First-principles data

PET-OMat-S (machine-learned potential) run on L12 Pd3Sn in Pm-3m, +1.2% biaxial strain in the (001) plane finished: energy relative to the unstrained cell = 2.463 meV/atom, mean in-plane stress, positive in tension = 1.926 GPa
DFT (LDA) run on Ge5SSe3Te in R3m, biaxially strained by -0.5% in the (0001) plane (remark: doubtful: it relaxed to a cell whose proportions differ from the given one's by over 8%) finished: energy relative to the unstrained cell = 0.410 meV/atom, mean in-plane stress, positive in tension = -0.569 GPa
PET-OMat-S (machine-learned potential) run on lonsdaleite elemental silicon, biaxially strained by +0.75% in the (0001) plane finished: energy relative to the unstrained cell = 1.601 meV/atom, mean in-plane stress, positive in tension = 1.636 GPa
OFR2 run on GePb2Si2C4Sn in P1, +1% uniaxial strain along [001], other dimensions held finished: energy relative to the unstrained cell = 1.061 meV/atom, uniaxial stress, positive in tension = 2.414 GPa
DFT-PBEsol run on rock-salt sodium fluoride in Fm-3m, biaxially strained by +3% in the (111) plane finished: energy relative to the unstrained cell = 5.467 meV/atom, mean in-plane stress, positive in tension = 2.534 GPa
DFT-r2SCAN run on AlN in R3m, -0.8% uniaxial strain along [0001] finished: energy relative to the unstrained cell = 0.931 meV/atom, uniaxial stress, positive in tension = -3.358 GPa
MACE-MPA-0+D3(BJ) (machine-learned potential) run on CaMgVI6 in P312, biaxially strained by +2% in the (0001) plane finished: energy relative to the unstrained cell = 4.375 meV/atom, mean in-plane stress, positive in tension = 0.941 GPa
PET-OMat-S (machine-learned potential) run on L12 PtPd3 in Pm-3m, biaxially strained by -1% in the (001) plane finished: energy relative to the unstrained cell = 1.199 meV/atom, mean in-plane stress, positive in tension = -1.317 GPa
PET-OMat-S (machine-learned potential) run on dinickel germanide in P63/mmc, biaxially strained by +2% in the (0001) plane finished: energy relative to the unstrained cell = 10.86 meV/atom, mean in-plane stress, positive in tension = 7.153 GPa
DFT-PBEsol run on Cs3KAu2AsP in Pm, -2% biaxial strain in the (001) plane finished: energy relative to the unstrained cell = 1.532 meV/atom, mean in-plane stress, positive in tension = -0.387 GPa
DFT-PBEsol run on Cs2Sn2Cl5I in Amm2, biaxially strained by +1% in the (001) plane finished: energy relative to the unstrained cell = 1.198 meV/atom, mean in-plane stress, positive in tension = 0.523 GPa
DFT-PBEsol run on Mg2SeTe in I-42d, biaxially strained by -0.75% in the (100) plane finished: energy relative to the unstrained cell = 0.405 meV/atom, mean in-plane stress, positive in tension = -0.284 GPa
DFT-PBEsol run on Mg2STe in R3m, biaxially strained by +3% in the (0001) plane finished: energy relative to the unstrained cell = 11.44 meV/atom, mean in-plane stress, positive in tension = 2.164 GPa
GFN1-xTB (tight binding) run on 3R-tungsten(IV) sulfide, uniaxial ε_[11-20] = +3.6%, ε_⊥ = 0 (remark: doubtful: it relaxed to a cell whose proportions differ from the given one's by over 8%) finished: energy relative to the unstrained cell = 12.92 meV/atom, uniaxial stress, positive in tension = 6.458 GPa
DFT-r2SCAN run on HfCu2 in P6/mmm, +2.25% biaxial strain in the (0001) plane, other dimensions held (remark: doubtful) finished: energy relative to the unstrained cell = 16.28 meV/atom
DFT-PBEsol run on niobium diarsenide in C2/m, biaxially strained by +1.5% in the (100) plane finished: energy relative to the unstrained cell = 6.383 meV/atom, mean in-plane stress, positive in tension = 3.737 GPa
DFT (LDA) run on MnP-type nickel monosilicide, (100) biaxial strain, ε_∥ = +2%, ε_⊥ = 0 finished: energy relative to the unstrained cell = 11.78 meV/atom, mean in-plane stress, positive in tension = 7.718 GPa
PET-OMat-S (machine-learned potential) run on Mg5ZnO6 in P-3m1, +0.75% biaxial strain in the (0001) plane finished: energy relative to the unstrained cell = 1.213 meV/atom, mean in-plane stress, positive in tension = 2.637 GPa
DFT-r2SCAN run on bismuth oxysulphide in P-3m1, biaxially strained by -2% in the (0001) plane finished: energy relative to the unstrained cell = 7.679 meV/atom, mean in-plane stress, positive in tension = -3.254 GPa
DFT-r2SCAN run on ZnO2 in Pa-3, +3% biaxial strain in the (001) plane, other dimensions held finished: energy relative to the unstrained cell = 18.12 meV/atom, mean in-plane stress, positive in tension = 9.179 GPa
DFT-r2SCAN run on FrTl2NbS4 in I-42m, -1.6% uniaxial deformation along [110] finished: energy relative to the unstrained cell = 0.098 meV/atom, uniaxial stress, positive in tension = -0.062 GPa
DFT-r2SCAN run on chalcopyrite LiInTe2 in I-42d, +2.4% biaxial strain in the (110) plane finished: energy relative to the unstrained cell = 5.758 meV/atom, mean in-plane stress, positive in tension = 1.135 GPa
DFT (LDA) run on Ga2AlNP2 in Imm2, (001) biaxial strain, ε_∥ = -3%, ε_⊥ = 0 finished: energy relative to the unstrained cell = 26.57 meV/atom, mean in-plane stress, positive in tension = -9.179 GPa
PET-OMat-S (machine-learned potential) run on YScInN3 in Imm2, biaxially strained by -1% in the (001) plane finished: energy relative to the unstrained cell = 2.918 meV/atom, mean in-plane stress, positive in tension = -3.591 GPa